According to DFT-PBEsol, the (001) Sn6Ru4Gd surface (I-42m) (9.8 Å slab) has a density of states N(E) averaged over approximately EF ± 0.2 eV of 0.684 states/eV per atom, a degree of spin polarisation around EF of -3.32 % and a maximum atom-resolved spin moment of 6.984 μB. According to rVV10+SOC, the (0001) AuPt2 surface (P-3m1) (13.9 Å slab) has a density of states N(E) averaged over approximately EF ± 0.2 eV of 1.101 states/eV per atom. According to vdW-DF-cx, the (11-20) Pd3Mo surface (R-3m) (8.2 Å slab) has a density of states N(E) averaged over approximately EF ± 0.2 eV of 1.059 states/eV per atom. At the DFT-HSE06 level, the (100) surface of SrRhSn (P4/nmm) (13.4 Å film) shows a density of states N(E) averaged over approximately EF ± 0.2 eV of 0.430 states/eV per atom. According to DFT-PBEsol, the (11-20) surface of BaLa2Pt (R-3m) (8.4 Å film) has a density of states N(E) averaged over approximately EF ± 0.2 eV of 1.686 states/eV per atom. According to HSEsol+SOC, AgYMg2 (F-43m) has a density of states N(E) averaged over approximately EF ± 0.2 eV of 0.472 states/eV per atom and a mean magnitude of the group velocity on the Fermi surface of 5.229 10⁵ m/s. According to DFT (LDA), the (10-11) surface of AlB2-type VB2 (P6/mmm) (3.9 Å film) has a density of states N(E) averaged over approximately EF ± 0.2 eV of 0.354 states/eV per atom. At the DFT-PBEsol level, MnTi2S4 (C2/m) shows a density of states N(E) averaged over approximately EF ± 0.2 eV of 0.528 states/eV per atom, a degree of spin polarisation around EF of -37.39 %, a Voigt–Reuss–Hill shear modulus of 58.39 GPa, a polycrystalline Young's modulus (Hill) of 128.6 GPa, a maximum atom-resolved spin moment of 3.162 μB and a Poisson's ratio (Voigt–Reuss–Hill average) of 0.101. According to TM, the (100) PtLaMg surface (P4/nmm) (4.2 Å slab) has a density of states N(E) averaged over approximately EF ± 0.2 eV of 0.756 states/eV per atom. At the BEEF-vdW level, the (100) Al3GaLa surface (I4mm) (6.4 Å slab) shows a density of states N(E) averaged over approximately EF ± 0.2 eV of 0.355 states/eV per atom. At the DFT (LDA) level, the (11-20) Bi2YLa surface (R-3m) (6.8 Å slab) shows a density of states N(E) averaged over approximately EF ± 0.2 eV of 0.581 states/eV per atom. At the DFT-PBEsol level, the (110) NiRuSc2 surface (Fm-3m) (6.7 Å slab) shows a density of states N(E) averaged over approximately EF ± 0.2 eV of 0.691 states/eV per atom.